At the r2SCAN+rVV10 level, Hf$_{0.5}$Zr$_{0.5}$O$_{2}$:Ti (Pca2₁, Ti on 6.25% of cation sites) (coherent with the (001) plane of the polar phase at -1% biaxial strain, in its own most stable orientation, one SQS supercell (Hf$_{15}$Zr$_{15}$Ti$_{2}$O$_{64}$)) shows a mean Bader charge of Ti of 2.36 e, a mean Bader charge of Hf of 2.73 e, a mean Bader charge of Zr of 2.69 e and a mean Bader charge of O of -1.34 e.